| crystal | space group | theory | result |
|---|---|---|---|
| Sr2Mg4SnGe3 | P-4m2 | r2SCAN | EFG Vzz (Sr) 2.50 ×10²¹ V/m²; EFG asymmetry parameter η at the Sr site 0.16; magnitude of the Sr quadrupole coupling constant 18.4 MHz; frequency of the uppermost Sr NQR line 3.06 MHz; EFG Vzz (Sn) -24.4 ×10²¹ V/m²; EFG asymmetry parameter η at the Sn site 0.00 |
| ScIrH3 | Cmcm | r2SCAN | EFG Vzz (Sc) 1.56 ×10²¹ V/m²; EFG asymmetry parameter η at the Sc site 0.67; magnitude of the Sc quadrupole coupling constant 8.30 MHz; frequency of the uppermost Sc NQR line 1.69 MHz |
| Cu2Au5Zn | #139 | r2SCAN | EFG Vzz (Cu) 1.75 ×10²¹ V/m²; EFG asymmetry parameter η at the Cu site 0.16; magnitude of the Cu quadrupole coupling constant 9.32 MHz; frequency of the uppermost Cu NQR line 4.68 MHz; EFG Vzz (Zn) -0.75 ×10²¹ V/m²; EFG asymmetry parameter η at the Zn site 0.00 |
| Rb4PtO4 | C2/m | r2SCAN | EFG Vzz (O) 9.83 ×10²¹ V/m²; EFG asymmetry parameter η at the O site 0.23; magnitude of the O quadrupole coupling constant 6.08 MHz; frequency of the uppermost O NQR line 1.81 MHz |